Calculated properties

Sn2KAsBr2 [P-6m2], neutral bromine-site vacancy, simulation box of 24 atoms / hybrid DFT (HSE06) (remark: doubtful: the step to a band edge, which was taken from another method's bands, may not hold here) / calculated gap between filled and empty levels: 0.000 eV